Computed values

At the PBEsol level, the (001) CrB-type strontium monosilicide surface (film thickness 8.1 Å) shows a work function of 2.5 eV.
According to LDA, KCs$_{3}$Cl$_{4}$ in Im-3m has a CBM effective mass of 0.44 m0.
At the PBE level, Mo$_{4}$ZrHf in F-43m shows a mean density of states in a window of roughly ±0.4 eV centred on E$_{F}$ of 0.600 states/eV per atom.
At the PBEsol level, a (110)-oriented film of Al$_{2}$NiRu (thickness ~10 Å, Si replacing the outermost Al atoms) shows a work function of 5.0 eV.
According to PBEsol, a P substitutional on N (PN) in cubic gallium nitride (sublattice concentration 1/16) (remark: doubtful) has a substitution energy E$_{sub}$ of 2.1 eV.
According to PBE, a (001)-oriented film of KO$_{4}$Cl (thickness ~7 Å, S replacing the outermost O atoms) has a calculated band-gap energy of 2.2 eV.
According to PBEsol, the (111) barium surface in Fm-3m (film thickness 3.6 Å) has a mean density of states in a window of roughly ±0.2 eV centred on E$_{F}$ of 4.368 states/eV per atom.
According to PBE+D3, the (110) rock-salt barium telluride surface in Fm-3m (film thickness 10.0 Å) has a specific surface energy of 0.6 J/m^2.
According to RPBE, Zn2SSe in P3m1 (remark: doubtful: it includes the strain energy of another functional's geometry) has an E$_{f}$ of -0.7 eV atom⁻¹.
At the PBEsol level, a N substitutional on O (NO) (3-fold site) in monoclinic zinc tungstate (12.5% N doping) shows a M$_{tot}$ per cell of 1 μ_B and a maximum site-projected spin moment of 0.534 μ_B.
According to PBEsol, the (100) PbAl surface in C2/m (film thickness 10.6 Å) has a work function of 4.0 eV.
Experimentally, undoped ZnO (P63mc) has a band gap of 3.4 eV (298 K). At the PBEsol level, Cl substituting for O in wurtzite ZnO in P63mc (1 in 18) shows a calculated largest spacing between adjacent energy levels near the Fermi level of 0.681 eV and a calculated energy gap between occupied and unoccupied states of 0.000 eV.
According to PBE, the (110) B11 CuTi surface (film thickness 6.6 Å) has a specific surface energy of 1.8 J/m^2.
At the HSEsol level, a neutral H interstitial in AlVC2 in P63mc (32-atom cell) (remark: doubtful) shows a calculated largest spacing between adjacent energy levels near the Fermi level of 0.736 eV and a M$_{tot}$ per cell of 1 μ_B.
At the PBE level, a (110)-oriented film of SnPd$_{2}$Li (thickness ~9 Å, Ga replacing the outermost Sn atoms) (remark: doubtful) shows a mean density of states in a window of roughly ±0.2 eV centred on E$_{F}$ of 0.454 states/eV per atom.
According to HSE06, the (100) zirconium titanate surface in I-4m2 (film thickness 3.9 Å) has an ionization energy of 8.2 eV.
At the PBE level, a (111) film of Li2Te (about 11 Å thick) shows a lattice constant a of 4.612 angstrom, an average distance from each atom to its closest neighbor of 2.779 angstrom and a geometric thickness (center to center of the outermost atoms) of 8.889 angstrom.
As measured, In2Te3 (F-43m) has a formation enthalpy of -47 kcal/mol (298 K). According to PBEsol, Bi2Te3-type indium(III) telluride (remark: doubtful: it includes the strain energy of another functional's geometry) has an E$_{f}$ of -0.2 eV atom⁻¹.
At the PW91 level, the (0001) surface of Mg3Cd in P63/mmc (10.2 Å film) (remark: doubtful: it includes the strain energy of another functional's geometry) shows a specific surface energy of 0.5 J/m^2.
At the rev-vdW-DF2 level, As substituting for Te (site 2 of 4) in GeBi4Te7 in P-3m1 (4.76% As) shows a lattice constant a of 4.365 angstrom, a lattice constant c of 23.81 angstrom, an avg. dopant–NN distance (6 neighbors) of 3.076 angstrom and a volumetric strain based on volume per atom of -1.820 %.
According to r2SCAN, the (10-10) surface of Ta2NbC3 in P-3m1 (8.2 Å film) has a mean density of states in a window of roughly ±0.2 eV centred on E$_{F}$ of 0.312 states/eV per atom.
According to AM05, L10 CuAu has a mean density of states in a window of roughly ±0.4 eV centred on E$_{F}$ of 0.299 states/eV per atom.
Experimentally, Si0.5Ge0.5 (alloy, amorphous) has an optical gap of 1.43 eV (film, hydrogenated a-Si,Ge:H, about 50 at.% Ge, magnetron sputtered, Tauc plot). At the WC level, SiGe in P-6m2 shows a calculated largest spacing between adjacent energy levels near the Fermi level of 0.247 eV and a calculated energy gap between occupied and unoccupied states of 0.247 eV.
At the rev-vdW-DF2 level, a 2D slab of iron thiogallate in P-3m1 (number of layers: 2) shows a mean density of states in a window of roughly ±0.2 eV centred on E$_{F}$ of 0.609 states/eV per atom, a spin polarisation near the Fermi level of -47.71 % and a maximum site-projected spin moment of 3.228 μ_B.
According to PBE+D3, the (010) GeSiO$_{4}$ surface in Cmmm (film thickness 15.3 Å) (remark: doubtful: it includes the strain energy of another functional's geometry) has a specific surface energy of 1.3 J/m^2.
According to PBE+U, ZnCoMn$_{2}$F$_{8}$ in P2/m has a magnetization M of 1.1 μB per atom.
According to PBE, neutral Al on the Fe site (AlFe) in B2 iron monoaluminide (32-atom supercell) has a mean density of states in a window of roughly ±0.4 eV centred on E$_{F}$ of 0.992 states/eV per atom, a spin polarisation near the Fermi level of -56.19 %, a M$_{tot}$ per cell of 8.665 μ_B and a maximum site-projected spin moment of 1.300 μ_B.
According to PBE+D4, the (100) surface of InBi in P4/nmm (12.2 Å film) (remark: doubtful: it includes the strain energy of another functional's geometry) has a specific surface energy of 0.6 J/m^2.
At the PBEsol level, a Ga substitutional on Si (GaSi) in barium disilicide in P6/mmm (sublattice concentration 1/24) (remark: doubtful: the cells may differ in a second way, such as a distortion that only some of them made, so their differences needn't come from the stated change) shows a lattice constant a of 4.106 angstrom, a lattice constant c of 5.038 angstrom and a volumetric strain based on volume per atom of 0.801 %.
According to PBEsol, a (010) film of LaYO3 (about 8 Å thick (on the ordered crystal's own axes), with Sc for the outermost La) has an average distance from each atom to its closest neighbor of 2.094 angstrom, a geometric thickness (center to center of the outermost atoms) of 5.899 angstrom and a minimum distance d$_{min}$ from a substitution site to any atom in the rest of the slab of 1.968 angstrom.
At the r2SCAN level, the (001) surface of beta-FeB in Pnma (5.9 Å film) (remark: doubtful: it includes the strain energy of another functional's geometry) shows a specific surface energy of 2.4 J/m^2.
At the rev-vdW-DF2 level, the (010) orthorhombic magnesium silicon nitride surface (film thickness 12.9 Å) shows an ionization energy of 5.7 eV.